DFT results

HSE06 predicts that CrLiS2 (P-3m1, trigonal) has a calculated E_g^dir of 2.77 eV.
r2SCAN gives Cu9Si2Y (I41/amd, tetragonal) a bare plasma frequency ω_pl of 3.89 eV, an RMS Fermi velocity of 3.73 ×10⁵ m/s, a ρ_0λ product of 13.7 ×10⁻¹⁶ Ω m², a lowest plasma frequency ω_p of 3.80 eV, a Drude plasma energy (maximum over directions) of 3.93 eV and a ρ × λ (best axis) of 13.7 ×10⁻¹⁶ Ω m².
r2SCAN+rVV10 predicts that La6SbSi2Te3 (C2/m, monoclinic) has a formation enthalpy of -1.5 eV per atom.
r2SCAN+rVV10 shifted to the HSE06 gap predicts that Te3V2 (C2/m, monoclinic) has a long-wavelength refractive index of 4.05, a high-frequency dielectric constant ε_∞ of 16.4, an index of refraction at 589 nm of 3.70, a zero-frequency electronic birefringence Δn(0) of 1.071, a birefringence at 589 nm of 0.253 and a threshold energy for direct absorption of 1 per micrometer of 0.94 eV.
r2SCAN predicts that Al5Cu3La2 (Ibam, orthorhombic) has a reflectance at 450 nm of 55 %, a reflectance at 550 nm of 51 %, a reflectance at 633 nm of 51 % and a reflectance at 650 nm of 50 %.
r2SCAN+rVV10 gives Cl5CsCuRb2 (Ibam, orthorhombic) a formation enthalpy of -1.8 eV per atom.
r2SCAN predicts that Ir2RhW (Ama2, orthorhombic) has a calculated band gap including spin-orbit coupling of 0.00 eV.
r2SCAN predicts that V7Fe (I4/mmm) has an average net Bader charge per V atom of 0.18 e and an average net Bader charge per Fe atom of -1.26 e.
r2SCAN predicts that Ca2MnRh4Sb3 (P-4m2, tetragonal) has a calcium electric field gradient (V_zz) of 0.81 ×10²¹ V/m², a Ca quadrupolar asymmetry parameter η_Q of 0.36, an unsigned quadrupole coupling constant (QCC) of Ca of 0.795 MHz, a highest Ca NQR frequency of 0.168 MHz, a manganese electric field gradient (V_zz) of 2.00 ×10²¹ V/m² and a Mn quadrupolar asymmetry parameter η_Q of 0.00.
r2SCAN gives ordered RuGa0.25Al0.75 (Pmmm, orthorhombic) a T_vis of a 10 nm film of 64 %, a hyperbolic spectral bandwidth Δ(ħω) of 0.00 eV and an average interband ε₂ between 800 and 2500 nm of 7.8.
r2SCAN+U+rVV10 predicts that Mn3F8·12H2O (P-1, triclinic) has a C45 of -1.4 GPa, a C46 of 0.8 GPa and a C56 of 0.7 GPa.
r2SCAN gives Cr5P3 (P63/mcm) a bare plasma frequency ω_pl of 2.01 eV, an RMS Fermi velocity of 1.66 ×10⁵ m/s, a ρ_0λ product of 22.9 ×10⁻¹⁶ Ω m², a lowest plasma frequency ω_p of 1.74 eV, a Drude plasma energy (maximum over directions) of 2.46 eV and a ρ × λ (best axis) of 16.5 ×10⁻¹⁶ Ω m².
r2SCAN gives AgIn2Mg4 (Cmmm, orthorhombic) a reflectance at 450 nm of 76 %, a reflectance at 550 nm of 73 %, a reflectance at 633 nm of 73 % and a reflectance at 650 nm of 72 %.
r2SCAN+rVV10 gives K2TiSeS2 (Cmcm) a c-axis hole effective mass of 0.45 m₀, a hole effective mass along b of 0.61 m₀ and a m*_h,a of 10 m₀.
r2SCAN predicts that AsCaO6Ta (P-31c, trigonal) has a G of 58.5 GPa, an elastic modulus of 151 GPa, a Poisson ratio (ν) of 0.29, a crystal density of 5.81 g/cm3, a bulk modulus of elasticity of 105 GPa and a universal elastic anisotropy (A_U) of 1.1.
r2SCAN+rVV10 gives La3Y2ScTe6 (C2/m) (remark: metallic, and in good metals electrons carry most of the heat) a Pugh's ductility index (B/G) of 2.55, a longitudinal sound velocity v_L of 3.93 km s⁻¹, a transverse sound velocity of 1.99 km s⁻¹, an average sound velocity of 2.23 km s⁻¹, a Debye temperature θ_D of 213 K and a minimum lattice thermal conductivity of 0.45 W m-1 K-1.